Computed values

tetragonal CaIrPtSi2 (100) (space group No. 129), t_film = 4.1 Å | HSE06 (remark: doubtful: it includes the strain energy of another functional's geometry) | specific surface energy: 1.55 J m-2
CaGeO3 perovskite (space group No. 62), point defect Sn_Ge, site fraction 1/8 | mBEEF | theoretical largest gap near E_F: 2.761 eV | theoretical E_gap (HOMO-LUMO): 2.761 eV
Ag3Zn3In (space group P63/m), neutral Ag vacancy, 28-atom cell | HSE06 | DOS within ~0.4 eV of E_F: 0.233 states/eV per atom
tetragonal Mg2Pd3Zn (110) (space group No. 123), t_film = 8.4 Å | WC (remark: doubtful) | DOS within ~0.2 eV of E_F: 0.362 states/eV per atom
monoclinic Ir2Co2PtAl5 (space group No. 12) | HSEsol | DOS within ~0.4 eV of E_F: 0.246 states/eV per atom
CuIn (space group P6/mmm), (10-10) surface, 6.1 Å film | r2SCAN (remark: doubtful) | DOS within ~0.2 eV of E_F: 0.417 states/eV per atom
rhombohedral AgAl7 (space group No. 166) | PBEsol | DOS within ~0.4 eV of E_F: 0.359 states/eV per atom
monoclinic VOF3 (space group No. 14), isolated sheet, 2L | HSE06+D3(BJ) | theoretical minimum direct band gap: 5.473 eV
trigonal In2Al4As3Sb3 (space group No. 156), point defect V_In^0 (next to 4 As), 48-atom host supercell | PBEsol | average outward displacement of the defect's nearest neighbors: -0.269 Å | largest displacement magnitude among host-lattice atoms: 0.327 Å
low cristobalite (SiO2), point defect V_Si^0, 24-atom host supercell | LAK | E_onset (α = 10 μm⁻¹): 1.803 eV | power reflection coefficient at 589 nm: 13.03 % | index of refraction at 589 nm: 1.687 | absorption index k at 589 nm: 0.734 | index of refraction at 193 nm: 1.476 | absorption index k at 193 nm: 0.024
TaWAu (space group P4/nmm) | HSE06 | theoretical electronic band gap: 0.00 eV
tetragonal InGaAs2 (space group No. 121), point defect V_As^0 (next to 1 Ga and 3 In), 32-atom host supercell | r2SCAN+D3(BJ) | theoretical E_gap (HOMO-LUMO): 0.000 eV
Hg2Zn3S2Te3 (space group Imm2) | PET-OMat-S+D3(BJ) (machine-learned potential) (remark: without LO-TO splitting) | ω_max(Γ): 271 1/cm
D022 TaAl3, point defect Be_Al (site 1 of 2), 3.7% Be doping | r2SCAN | unit-cell parameter a: 3.818 Å | c lattice constant: 8.509 Å | average nearest-neighbor distance at the 12-coordinate dopant site: 2.774 Å | relative change in volume per atom: -0.850 %
orthorhombic Au8In2Ge (001) (space group No. 71), t_film = 11.8 Å | TM (remark: doubtful: it includes the strain energy of another functional's geometry) | specific surface energy: 1.33 J m-2
cubic RuFeRhGa (space group No. 216) | SevenNet-0 (machine-learned potential) | minimum optical phonon frequency ω_min at the Γ point (imaginary modes negative): 89.86 1/cm
Mn2FeCoN4 (space group I-4), Cu substituting for Co, 1 in 4 | PBEsol | DOS within ~0.4 eV of E_F: 0.763 states/eV per atom
hexagonal V5BGe3 (space group No. 193), point defect Ga_B, site fraction 1/4 | PBEsol | DOS within ~0.4 eV of E_F: 0.756 states/eV per atom
Li3YAs2 (space group C2/m) | r2SCAN | unit-cell parameter a: 7.318 Å | b: 4.223 Å | c lattice constant: 6.783 Å
tetragonal FeNi2 (110) (space group No. 139), t_film = 3.5 Å | r2SCAN+rVV10 | total magnetic moment per atom: 1.57 Bohr magnetons per atom
orthorhombic Co4Ni (001) (space group No. 71), t_film = 18.3 Å | PBEsol | DOS within ~0.2 eV of E_F: 1.167 states/eV per atom | spin polarisation in the vicinity of the Fermi level: -74.24 % | largest on-site spin moment: 1.800 Bohr magnetons
InGa4AlAs3N3 (space group P1) | MS2 (remark: doubtful: it includes the strain energy of another functional's geometry) | ΔH_mix relative to InGa4AlN6 (P3) and InGa4AlAs6 (P3): 173.7 meV/atom
L12 TiPt3 (311) (space group No. 221), t_film = 7.1 Å | PET-MAD-S 1.6 (machine-learned potential) | specific surface energy: 2.26 J m-2
trigonal NbCr6Sn3Ge3 (space group No. 156) | TM (remark: doubtful: it includes the strain energy of another functional's geometry) | enthalpy of formation: -0.02 eV/atom